DFT results

DFT-r2SCAN gives NaTlGa2Te4 in P4/mcc a magnetization M of 0.00 μ_B/atom.
DFT-PBEsol gives Cr3TcB8 (chromium technetium boride) in Pm a magnetization M of 0.00 μ_B/atom.
DFT-r2SCAN predicts that Hf4IrPt3Sn4 in P-43m has a magnetization M of 0.00 μ_B/atom.
DFT-r2SCAN predicts that intermetallic YCu3Be2 in P6/mmm has a magnetization M of 0.00 μ_B/atom.
r2SCAN+rVV10 predicts that NiNb8PTe8 in P2_12_12 has a magnetization M of 0.00 μ_B/atom.
DFT-HSE06 predicts that Cu2CdSiTeSe3 in Cm has a magnetization M of 0.00 μ_B/atom.
r2SCAN+rVV10 gives intermetallic Cs5InPb8 in R-3m a magnetization M of 0.00 μ_B/atom.
r2SCAN+U gives Rb3LaMo2O8 (rubidium lanthanum molybdenum oxide) in P2_1 (remark: the magnetic order is undecided) a magnetization M of 0.07 μ_B/atom.